Calculated properties

[AM05] Mg2CdZnO4 (Pm), +2.25% shear strain between [001] and [010] (remark: doubtful): hole effective mass (harmonic mean over directions) = 0.729 m0
[PBEsol] GdO3Y (P3m1): average volume per atom = 13.6 Å³/atom